Computed values

Crystal, Symmetry, Case, Theory, Calculated energy band gap [eV]
tetragonal ErNi₂Ge₂, I4/mmm, -, LDA+U, 0.0
Ta2Re2W3, Cm, -, DFT-HSE06, 0.0
CsCdAs, P4/nmm, "(100) surface, 11.5 Å film", DFT-HSE06, 0.8
HfCoAl₂, -, "(001)-cut slab, thickness t ≈ 13 Å (ordered-cell indices), Ga substitution at the outermost Al sites", DFT-HSE06, 0.0